At the DFT (LDA) level, a neutral native gallium interstitial (Ga$_{i}$) in θ-Ga$_2$Cu (periodic cell with 24 atoms) shows a DOS within ~0.4 eV of E$_F$ of 0.265 states/eV per atom. According to SCAN, germanium at the antimony position (Ge$_{Sb}$) in Au$_5$Sb (R32) (substitution level 1/4) (remark: doubtful) has a DOS within ~0.4 eV of E$_F$ of 0.286 states/eV per atom. According to DFT-PBEsol, Ti$_2$EuBaO$_6$ (P4/mmm) has a DOS within ~0.4 eV of E$_F$ of 0.611 states/eV per atom, a spin polarization near E$_F$ of 67.90 % and a largest on-site spin moment of 6.451 μB. According to DFT-PBEsol, InAlCoMn (Imma) has a DOS within ~0.4 eV of E$_F$ of 0.906 states/eV per atom, a spin polarization near E$_F$ of -38.44 % and a largest on-site spin moment of 2.543 μB. At the DFT-PBE level, a free-standing 2D crystal of Zr$_2$W$_2$S$_6$TeSe shows a DOS within ~0.4 eV of E$_F$ of 0.514 states/eV per atom. At the r2SCAN+rVV10 level, MoTaS$_2$Te$_2$ (P$\bar{6}$m2) (remark: doubtful) shows a DOS within ~0.4 eV of E$_F$ of 0.475 states/eV per atom. According to PBE+D3(BJ), Pt$_2$STe$_2$Se (P3m1) has a DOS within ~0.4 eV of E$_F$ of 0.302 states/eV per atom and an energy of mixing ΔE$_{mix}$ (reference states: Pt$_2$SSe$_3$ and Pt$_2$STe$_3$, both in space group P3m1) of -8.348 meV atom⁻¹. At the r2SCAN+rVV10 level, zirconium at the hafnium position (Zr$_{Hf}$) in MoHfC (P3m1) (substitution level 1/9) shows a DOS within ~0.4 eV of E$_F$ of 0.520 states/eV per atom.